Simulation summary

| Compound | Space group | Theory | Result |
|---|---|---|---|
| C3H6Cl4N3O2P3 | Cmc21 | r2SCAN+rVV10 | electron effective mass m_n* (density of states) 3.4 m0; electron effective density of states (Nc) at 300 K 1.6e+20 per cm³; energy separation to the next conduction band 0.09 eV; m_h 9.8 m0; m_dh* 9.6 m0; effective valence band density of states (300 K) 7.4e+20 per cm³ |
| TlZnPO4 | P2_1, No. 4 | r2SCAN | electron effective mass m_n* (density of states) 1.1 m0; electron effective density of states (Nc) at 300 K 3.1e+19 per cm³; energy separation to the next conduction band 0.14 eV; m_h 5.7 m0; m_dh* 11 m0; effective valence band density of states (300 K) 9.1e+20 per cm³ |
| BaSrMgSbP | Cmc2_1, No. 36 | r2SCAN+rVV10 | electron effective mass m_n* (density of states) 0.52 m0; electron effective density of states (Nc) at 300 K 9.3e+18 per cm³; energy separation to the next conduction band 0.76 eV; m_h 0.55 m0; m_dh* 0.78 m0; effective valence band density of states (300 K) 1.7e+19 per cm³ |
| Ba2GeO4 | P2_1/m, No. 11 | r2SCAN | electron effective mass m_n* (density of states) 0.45 m0; electron effective density of states (Nc) at 300 K 7.5e+18 per cm³; energy separation to the next conduction band 1.05 eV; m_h 5.8 m0; m_dh* 8.8 m0; effective valence band density of states (300 K) 6.6e+20 per cm³ |
| Rb4CaBr6 | R-3c, No. 167 | r2SCAN+rVV10 | electron effective mass m_n* (density of states) 0.38 m0; electron effective density of states (Nc) at 300 K 5.8e+18 per cm³; energy separation to the next conduction band 1.02 eV; m_h 13 m0; m_dh* 18 m0; effective valence band density of states (300 K) 2e+21 per cm³ |
| RbMgAlS3 | Cmcm, No. 63 | r2SCAN | electron effective mass m_n* (density of states) 0.63 m0; electron effective density of states (Nc) at 300 K 1.3e+19 per cm³; energy separation to the next conduction band 0.04 eV; m_h 1.1 m0; m_dh* 2.5 m0; effective valence band density of states (300 K) 1e+20 per cm³ |
| Li2GaBS4 | I-4 | r2SCAN | electron effective mass m_n* (density of states) 0.47 m0; electron effective density of states (Nc) at 300 K 8e+18 per cm³; energy separation to the next conduction band 0.79 eV; m_h 0.78 m0; m_dh* 0.73 m0; effective valence band density of states (300 K) 1.6e+19 per cm³ |
| Rb2(O2)Br | C2/m, No. 12 | r2SCAN+rVV10 | electron effective mass m_n* (density of states) 35 m0; electron effective density of states (Nc) at 300 K 5.2e+21 per cm³; separation between the lowest conduction band and the next one of the same spin 2.42 eV; m_h 8.5 m0; m_dh* 8.6 m0; effective valence band density of states (300 K) 6.3e+20 per cm³ |
| Na2NpTiS4 | P2/m | r2SCAN | electron effective mass m_n* (density of states) 3.6 m0; electron effective density of states (Nc) at 300 K 1.7e+20 per cm³; separation between the lowest conduction band and the next one of the same spin 0.21 eV; m_h 1.2 m0; m_dh* 2.9 m0; effective valence band density of states (300 K) 1.2e+20 per cm³ |
| Na2Eu(CO3)F3 | Pbca, No. 61 | r2SCAN | electron effective mass m_n* (density of states) 34 m0; electron effective density of states (Nc) at 300 K 5e+21 per cm³; separation between the lowest conduction band and the next one of the same spin 0.00 eV; energy distance to the bottom of the conduction band of opposite spin 3.87 eV; m_dh* 18 m0; effective valence band density of states (300 K) 2e+21 per cm³ |
| CaB4Se7 | Pmn2_1, No. 31 | r2SCAN | electron effective mass m_n* (density of states) 1.6 m0; electron effective density of states (Nc) at 300 K 4.9e+19 per cm³; energy separation to the next conduction band 0.10 eV; m_h 1.5 m0; m_dh* 3.1 m0; effective valence band density of states (300 K) 1.4e+20 per cm³ |
| C10H7F3N2O2 | P21 | r2SCAN+rVV10 | electron effective mass m_n* (density of states) 16 m0; electron effective density of states (Nc) at 300 K 1.6e+21 per cm³; energy separation to the next conduction band 0.00 eV; m_h 4.8 m0; m_dh* 5.5 m0; effective valence band density of states (300 K) 3.2e+20 per cm³ |